According to PBE0-D4//rev-vdW-DF2, gaseous Ga2(mmp)2Cl4 in the saturated vapor over solid Ga2(mmp)2Cl4 (molecular crystal, space group P21/c, Z = 2 in the primitive cell) (remark: the same calculation in rev-vdW-DF2 missed its lab check on differences between like compounds; melting and decomposition are ignored; this method overstates metal-organics' vapor pressures, on average over tenfold) has a mole fraction (at the temperature where the vapor pressure is 1 Torr) of 1.
At the r2SCAN-D4//rev-vdW-DF2 level, gaseous InI3 in the saturated vapor over solid In2I6 (molecular solid, P21/c, 2 f.u. per primitive cell, assumed isostructural with the gallium analogue) (remark: the same calculation in rev-vdW-DF2 missed its lab check on differences between like compounds; melting and decomposition are ignored; the real compound may be bridged, and far less volatile) shows a mole fraction (at the temperature where the vapor pressure is 1 Torr) of 0.013.
At the r2SCAN+rVV10//rev-vdW-DF2 level, gaseous Ga2(mmp)2(Me)4 in the saturated vapor over solid Ga2(mmp)2(Me)4 (molecular solid, P21/c, 2 f.u. per primitive cell, assumed isostructural with the indium analogue) (remark: the same calculation in rev-vdW-DF2 missed its lab check on differences between like compounds; melting and decomposition are ignored) shows a mole fraction (at the temperature where the vapor pressure is 1 Torr) of 1.
At the rev-vdW-DF2 level, gaseous GaC4H13N2 in the saturated vapor over solid Ga2(C2H7N2)2(Me)4 (C2H7N2 has SMILES CN(C)[NH-]) (molecular solid crystallizing in P-1, primitive cell containing 1 formula unit) (remark: this method missed its lab check on differences between like compounds; melting and decomposition are ignored; this method overstates metal-organics' vapor pressures, on average over tenfold; this functional's sublimation energies depend on the pseudopotentials) shows a mole fraction (at the temperature where the vapor pressure is 1 Torr) of 1.2e-05.
According to r2SCAN+rVV10//rev-vdW-DF2, gaseous Mo2Cl10 in the saturated vapor over solid Mo2Cl10 (molecular crystal, space group C2/m, 3 formula units per primitive cell) (remark: the same calculation in rev-vdW-DF2 missed its lab check on differences between like compounds; melting and decomposition are ignored; the crystal's vibrations may need more k-points; the crystal's electronic state is unsure) has a mole fraction (at the temperature where the vapor pressure is 1 Torr) of 9.3e-05.
At the rev-vdW-DF2 level, gaseous TaF5 in the saturated vapor over solid Ta4F20 (molecular solid crystallizing in C2/m, primitive cell containing 1 formula unit) (remark: this method missed its lab check on differences between like compounds; melting and decomposition are ignored; a very soft mode may overstate the entropy and pressure; this functional's sublimation energies depend on the pseudopotentials) shows a mole fraction (at the temperature where the vapor pressure is 1 Torr) of 0.014.
At the PBE0-D4//rev-vdW-DF2 level, gaseous Cu4(C3H9O3P)4(O2CCF3)4 in the saturated vapor over solid Cu4(C3H9O3P)4(O2CCF3)4 (C3H9O3P has SMILES COP(OC)OC) (molecular crystal in P-1 with Z = 2 in the primitive cell, ordered approximant of a disordered structure) (remark: the same calculation in rev-vdW-DF2 missed its lab check on differences between like compounds; melting and decomposition are ignored; this method overstates metal-organics' vapor pressures, on average over tenfold; a very soft mode may overstate the entropy and pressure) shows a mole fraction (at the temperature where the vapor pressure is 1 Torr) of 0.014.
At the r2SCAN+rVV10//rev-vdW-DF2 level, gaseous NbI5 in the saturated vapor over solid Nb2I10 (molecular solid crystallizing in P-1, primitive cell containing 1 formula unit) (remark: the same calculation in rev-vdW-DF2 missed its lab check on differences between like compounds; melting and decomposition are ignored; the crystal's vibrations may need more k-points) shows a mole fraction (at the temperature where the vapor pressure is 1 Torr) of 1.
At the r2SCAN-D4//rev-vdW-DF2 level, gaseous CuC9H19N2O in the saturated vapor over solid Cu2(C9H19N2O)2 (C9H19N2O has SMILES CCOC(=NC(C)C)[N-]C(C)C) (molecular crystal, space group P21/c, Z = 2 in the primitive cell) (remark: the same calculation in rev-vdW-DF2 missed its lab check on differences between like compounds; melting and decomposition are ignored; this method overstates metal-organics' vapor pressures, on average over tenfold; a very soft mode may overstate the entropy and pressure) shows a mole fraction (at the temperature where the vapor pressure is 1 Torr) of 8.3e-27.
At the rev-vdW-DF2 level, gaseous Al2(C4H10NO)2(Me)4 in the saturated vapor over solid Al2(C4H10NO)2(Me)4 (C4H10NO has SMILES CNCCC[O-]) (molecular crystal, space group P21/c, 2 formula units per primitive cell) (remark: this method missed its lab check on differences between like compounds; melting and decomposition are ignored; this method overstates metal-organics' vapor pressures, on average over tenfold; this functional's sublimation energies depend on the pseudopotentials) shows a mole fraction (at the temperature where the vapor pressure is 1 Torr) of 0.070.
According to PBE0-D4//rev-vdW-DF2, gaseous Nb2Br10 in the saturated vapor over solid Nb2Br10 (molecular solid crystallizing in P-1, primitive cell containing 1 formula unit) (remark: the same calculation in rev-vdW-DF2 missed its lab check on differences between like compounds; melting and decomposition are ignored) has a mole fraction (at the temperature where the vapor pressure is 1 Torr) of 4.6e-06.
At the rev-vdW-DF2 level, gaseous ZnC7H16O in the saturated vapor over solid Zn4(OCH2tBu)4(Et)4 (molecular crystal, space group P42/n, Z = 2 in the primitive cell) (remark: this method missed its lab check on differences between like compounds; melting and decomposition are ignored; this method overstates metal-organics' vapor pressures, on average over tenfold; a very soft mode may overstate the entropy and pressure; this functional's sublimation energies depend on the pseudopotentials) shows a mole fraction (at the temperature where the vapor pressure is 1 Torr) of 0.99.
According to PBE0-D4//rev-vdW-DF2, gaseous GaC6H16NO in the saturated vapor over solid Ga2(dmae)2(Me)4 (molecular crystal, space group Pna21, hypothetical packing copied from the In analogue) (remark: the same calculation in rev-vdW-DF2 missed its lab check on differences between like compounds; melting and decomposition are ignored; this method overstates metal-organics' vapor pressures, on average over tenfold) has a mole fraction (at the temperature where the vapor pressure is 1 Torr) of 0.027.
According to r2SCAN+rVV10//rev-vdW-DF2, gaseous AlC4Cl2H10NO in the saturated vapor over solid Al2(dmae)2Cl4 (molecular crystal, space group P21/c, 2 formula units per primitive cell, hypothetical packing copied from the Ga analogue) (remark: the same calculation in rev-vdW-DF2 missed its lab check on differences between like compounds; melting and decomposition are ignored) has a mole fraction (at the temperature where the vapor pressure is 1 Torr) of 0.0026.
At the rev-vdW-DF2 level, gaseous In2(C6H12NO)2(Me)4 in the saturated vapor over solid In2(C6H12NO)2(Me)4 (C6H12NO has SMILES CC([O-])=NC(C)(C)C) (molecular crystal, space group P-1, hypothetical packing copied from the Al analogue) (remark: this method missed its lab check on differences between like compounds; melting and decomposition are ignored; this method overstates metal-organics' vapor pressures, on average over tenfold; this functional's sublimation energies depend on the pseudopotentials) shows a mole fraction (at the temperature where the vapor pressure is 1 Torr) of 0.083.
According to r2SCAN+rVV10//rev-vdW-DF2, gaseous In2(OtBu)6 in the saturated vapor over solid In2(OtBu)6 (molecular crystal, space group P-1, 1 formula unit per primitive cell, an ordered model of a disordered crystal) (remark: the same calculation in rev-vdW-DF2 missed its lab check on differences between like compounds; melting and decomposition are ignored; a very soft mode may overstate the entropy and pressure) has a mole fraction (at the temperature where the vapor pressure is 1 Torr) of 1.
At the PBE0-D4//rev-vdW-DF2 level, gaseous V2F6O2 in the saturated vapor over solid VOF3 (layered structure, space group P21/c, 4 formula units per primitive cell) (remark: the same calculation in rev-vdW-DF2 missed its lab check on differences between like compounds; melting and decomposition are ignored; the volume may be wrong, to judge by measurements) shows a mole fraction (at the temperature where the vapor pressure is 1 Torr) of 1.9e-10.
At the PBE0-D4//rev-vdW-DF2 level, gaseous Cu(OAc) in the saturated vapor over solid Cu(OAc) (polymeric chains, space group P21/m, 4 formula units in the primitive cell) (remark: the same calculation in rev-vdW-DF2 missed its lab check on differences between like compounds; melting and decomposition are ignored; this method overstates metal-organics' vapor pressures, on average over tenfold; a free molecule has an imaginary mode) shows a mole fraction (at the temperature where the vapor pressure is 1 Torr) of 4.9e-13.
According to r2SCAN-D4//rev-vdW-DF2, gaseous Ga2(C8H15N2)2(Et)4 in the saturated vapor over solid Ga2(C8H15N2)2(Et)4 (C8H15N2 has SMILES CCC(C)N=C1CCC[N-]1) (molecular crystal, space group P21/c, 2 formula units per primitive cell, hypothetical packing copied from the Al analogue) (remark: the same calculation in rev-vdW-DF2 missed its lab check on differences between like compounds; melting and decomposition are ignored; this method overstates metal-organics' vapor pressures, on average over tenfold) has a mole fraction (at the temperature where the vapor pressure is 1 Torr) of 8.4e-05.
At the r2SCAN+rVV10//rev-vdW-DF2 level, gaseous Rh4F20 in the saturated vapor over solid Rh4F20 (molecular crystal, space group P21/c, 2 formula units per primitive cell) (remark: the same calculation in rev-vdW-DF2 missed its lab check on differences between like compounds; melting and decomposition are ignored; the crystal's vibrations may need more k-points; a free molecule has an imaginary mode; a free molecule's electronic state is unsure) shows a mole fraction (at the temperature where the vapor pressure is 1 Torr) of 1.
According to rev-vdW-DF2, gaseous GaI3 in the saturated vapor over solid Ga2I6 (molecular crystal, space group P21/c, Z = 2 in the primitive cell) (remark: this method missed its lab check on differences between like compounds; melting and decomposition are ignored; this functional's sublimation energies depend on the pseudopotentials) has a mole fraction (at the temperature where the vapor pressure is 1 Torr) of 0.98.
According to r2SCAN+rVV10//rev-vdW-DF2, gaseous Zr2(C8H13O3)2(OiPr)6 in the saturated vapor over solid Zr2(C8H13O3)2(OiPr)6 (C8H13O3 has SMILES CC([O-])=CC(=O)OC(C)(C)C) (molecular crystal, space group P-1, Z = 2 in the primitive cell) (remark: the same calculation in rev-vdW-DF2 missed its lab check on differences between like compounds; melting and decomposition are ignored; a very soft mode may overstate the entropy and pressure) has a mole fraction (at the temperature where the vapor pressure is 1 Torr) of 0.54.
According to PBE0-D4//rev-vdW-DF2, gaseous Nb4F20 in the saturated vapor over solid Nb4F20 (molecular solid crystallizing in C2/m, primitive cell containing 1 formula unit) (remark: the same calculation in rev-vdW-DF2 missed its lab check on differences between like compounds; melting and decomposition are ignored) has a mole fraction (at the temperature where the vapor pressure is 1 Torr) of 1.
According to r2SCAN+rVV10//rev-vdW-DF2, gaseous Cu2(C10H19N2)2 in the saturated vapor over solid Cu2(C10H19N2)2 (C10H19N2 has SMILES CC(C)(C)N=C1CCC(C)(C)[N-]1) (molecular crystal, space group P21/c, Z = 2 in the primitive cell) (remark: the same calculation in rev-vdW-DF2 missed its lab check on differences between like compounds; melting and decomposition are ignored; a very soft mode may overstate the entropy and pressure) has a mole fraction (at the temperature where the vapor pressure is 1 Torr) of 1.
According to PBE0-D4//rev-vdW-DF2, gaseous Al(tmeda)H3 in the saturated vapor over solid Al(tmeda)H3 (polymeric chains, space group P21/c, 4 formula units in the primitive cell) (remark: the same calculation in rev-vdW-DF2 missed its lab check on differences between like compounds; melting and decomposition are ignored; this method overstates metal-organics' vapor pressures, on average over tenfold) has a mole fraction (at the temperature where the vapor pressure is 1 Torr) of 1.
According to r2SCAN-D4//rev-vdW-DF2, gaseous Zn2(C10H24N3O)2(Me)2 in the saturated vapor over solid Zn2(C10H24N3O)2(Me)2 (C10H24N3O has SMILES CN(C)CC([O-])(CN(C)C)CN(C)C) (molecular crystal, space group P21/c, 2 formula units per primitive cell) (remark: the same calculation in rev-vdW-DF2 missed its lab check on differences between like compounds; melting and decomposition are ignored; this method overstates metal-organics' vapor pressures, on average over tenfold) has a mole fraction (at the temperature where the vapor pressure is 1 Torr) of 0.98.
At the r2SCAN+rVV10//rev-vdW-DF2 level, gaseous WC4F6O4 in the saturated vapor over solid W2(O2CCF3)4 (molecules joined by long bonds, space group P-1, 1 formula unit per primitive cell, hypothetical packing copied from the Mo analogue) (remark: the same calculation in rev-vdW-DF2 missed its lab check on differences between like compounds; melting and decomposition are ignored; a very soft mode may overstate the entropy and pressure) shows a mole fraction (at the temperature where the vapor pressure is 1 Torr) of 1.4e-27.
According to PBE0-D4//rev-vdW-DF2, gaseous Sb2Cl10 in the saturated vapor over solid Sb2Cl10 (SMILES [Cl][Sb-]1([Cl])([Cl])([Cl])[Cl+][Sb-]([Cl])([Cl])([Cl])([Cl])[Cl+]1) (molecular crystal, space group P21/c, Z = 4 in the primitive cell) (remark: the same calculation in rev-vdW-DF2 missed its lab check on differences between like compounds; melting and decomposition are ignored) has a mole fraction (at the temperature where the vapor pressure is 1 Torr) of 3.6e-08.
At the rev-vdW-DF2 level, gaseous TiC9ClH21O3 in the saturated vapor over solid Ti2(OiPr)6Cl2 (crystalline molecular solid of P43212 symmetry, 4 formula units per primitive unit cell) (remark: this method missed its lab check on differences between like compounds; melting and decomposition are ignored; this method overstates metal-organics' vapor pressures, on average over tenfold; a very soft mode may overstate the entropy and pressure; this functional's sublimation energies depend on the pseudopotentials) shows a mole fraction (at the temperature where the vapor pressure is 1 Torr) of 1.
According to r2SCAN-D4//rev-vdW-DF2, gaseous Ti2(OiPr)4Cl4 in the saturated vapor over solid Ti2(OiPr)4Cl4 (molecular crystal, space group P21/c, 2 formula units per primitive cell) (remark: the same calculation in rev-vdW-DF2 missed its lab check on differences between like compounds; melting and decomposition are ignored; this method overstates metal-organics' vapor pressures, on average over tenfold; a very soft mode may overstate the entropy and pressure) has a mole fraction (at the temperature where the vapor pressure is 1 Torr) of 2.5e-05.
At the rev-vdW-DF2 level, gaseous GaAsC12H28 in the saturated vapor over solid Ga2(C8H18As)2(Et)4 (C8H18As has SMILES CC(C)(C)[As-]C(C)(C)C) (molecular solid, P2/c, 2 f.u. per primitive cell, assumed isostructural with the indium analogue) (remark: this method missed its lab check on differences between like compounds; melting and decomposition are ignored; this method overstates metal-organics' vapor pressures, on average over tenfold; this functional's sublimation energies depend on the pseudopotentials) shows a mole fraction (at the temperature where the vapor pressure is 1 Torr) of 0.40.
According to r2SCAN+rVV10//rev-vdW-DF2, gaseous Mg2(dmamp)2(acac)2 in the saturated vapor over solid Mg2(dmamp)2(acac)2 (molecular solid crystallizing in P-1, primitive cell containing 1 formula unit) (remark: the same calculation in rev-vdW-DF2 missed its lab check on differences between like compounds; melting and decomposition are ignored) has a mole fraction (at the temperature where the vapor pressure is 1 Torr) of 1.